Al3Bi2InP2 [Amm2]
functional: HSE06
volume: 27.0 Å³ per atom

HfSe4Ta [P2/m]
functional: MS1
calculated band gap: 0.00 eV

BBaIr2P [I4mm]
functional: r2SCAN+D3(BJ)-ATM
density of states within about 0.2 eV of the Fermi level: 0.232 states/eV per atom

Co4NiAu [P4/mmm]
functional: r2SCAN
transverse speed of sound in a polycrystal: 2.603 km/s
elastic Debye temperature: 378.7 K